Task: estimate the HSE06 on r2SCAN geometries result for a Zn atom (bonded to 4 O at 1.92 to 2.03 Å) in a-GaZnO (Ga:Zn = 1:1) (quenched structure 6, no defects) (remark: such values missed their lab check; a learned potential made the glass).
Answer: ⁶⁷Zn NQCC (C_Q) 24.8 MHz

Q: What does ωB97M-V//ωB97X-D3(BJ) give for the reactant complex of the gas-phase silylation MoH2Cp2 + Si2Cl6 → MoH(SiCl3)Cp2 + SiHCl3 (singlet) (remark: not checked against measurements)?
A: The enthalpy minus the summed enthalpies of the isolated reactants, all at 298 K is -24.1 kJ mol⁻¹.